DFT results

| crystal | space group | case | theory | remark | result |
|---|---|---|---|---|---|
| In2GeS5 | P1 | - | PET-MAD-S 1.6 (machine-learned potential) | - | formation enthalpy -0.55 eV per atom |
| Cd3BeS2Te2 | Pm | (001) biaxial strain, ε = +1.5% | LC-ωPBE | - | calculated band gap 6.08 eV |
| C22H12Se4 | P-1 | - | PBEsol+D3(BJ) | - | calculated band gap 1.41 eV |
| GdPd2Ga3 | P6/mmm | - | HSE06 | without LO-TO splitting | highest Γ-point phonon frequency 266 cm-1 |